DFT results

Calculations on BaTeO₃ (space group P2₁/m) with r2SCAN yield a density-of-states mass of conduction electrons of 4.4 m₀, an effective density of states in the conduction band at 300 K of 2.3e+20 cm⁻³, an energy of the next conduction band above the lowest one of 1.00 eV, a hole eff. mass of 1.6 m₀, a hole density-of-states effective mass of 5.3 m₀ and an effective density of states in the valence band at 300 K of 3.1e+20 cm⁻³.

Calculations on Rb4BaU3O12 (space group Im-3m) with r2SCAN yield an average net Bader charge per Rb atom of 0.86 e, an average net Bader charge per Ba atom of 1.63 e, an average net Bader charge per U atom of 2.98 e and an average net Bader charge per O atom of -1.17 e.